* Ta6TiW5 in Immm, no. 71: r2SCAN+rVV10 bulk modulus 243 GPa
* vulcanite CuTe in Pmmn, no. 59: r2SCAN+rVV10 bulk modulus 29 GPa
* Cl2NbSe2 in P-1, no. 2: r2SCAN+rVV10 bulk modulus 30 GPa
* H3O5V2 in Cm, no. 8: r2SCAN+U+rVV10 bulk modulus 98 GPa
* LaRuSi3 in I4mm, no. 107: r2SCAN bulk modulus 120 GPa
* AgP15 in P-1: r2SCAN+rVV10 bulk modulus 31 GPa
* double perovskite La2LiO6Ru: r2SCAN bulk modulus 105 GPa
* MgPtZn in Cmcm, no. 63: r2SCAN bulk modulus 102 GPa
* AlB2-type B2Y: r2SCAN+rVV10 bulk modulus 170 GPa
* Co3Ge2Mn in Pmma, no. 51: r2SCAN bulk modulus 170 GPa
* La2Si5 in Cmmm, no. 65: r2SCAN+rVV10 bulk modulus 75 GPa
* Bi2La5Rh in Pnma, no. 62: r2SCAN+rVV10 bulk modulus 50 GPa
* Re11Ta4Ti in Pm-3m, no. 221: r2SCAN bulk modulus 320 GPa
* In2Se3Zr in P21/m, no. 11: r2SCAN+rVV10 bulk modulus 24 GPa
* Cd4MgTe5 in P3m1, no. 156: r2SCAN+rVV10 bulk modulus 41 GPa
* LiZnCl3 in Cmc21: r2SCAN bulk modulus 13 GPa
* Gd2MgCo2 in Cmmm: r2SCAN bulk modulus 54 GPa
* In8Sn3Sr3 in Immm, no. 71: r2SCAN+rVV10 bulk modulus 44 GPa
* C2InNb5 in Immm, no. 71: r2SCAN bulk modulus 204 GPa
* MgHf3N4 in I4/mmm: r2SCAN bulk modulus 255 GPa
* Rh7Si4Zr3 in C2/m, no. 12: r2SCAN bulk modulus 212 GPa
* Ga4Nb11 in P2/m, no. 10: r2SCAN bulk modulus 171 GPa
* CNbTa in P3m1, no. 156: r2SCAN bulk modulus 252 GPa
* O6SrV2 in Pnma, no. 62: r2SCAN+U bulk modulus 84 GPa